C₂HCl₅ in P2₁/c; LDA (remark: doubtful: it includes the strain energy of another functional's geometry); formation energy -0.33 eV/atom
Sc₂MnAuC in P4/mmm; SOGGA (remark: not the ground state; doubtful: it includes the strain energy of another functional's geometry); formation energy -0.52 eV/atom